According to DFT-LDA, InScGa2O6 (R3) (remark: doubtful: it includes the strain energy of another functional's geometry) has an energy relative to the composition-weighted average of InGa3O6 and InSc3O6 in their R3 forms of 8.516 meV atom⁻¹.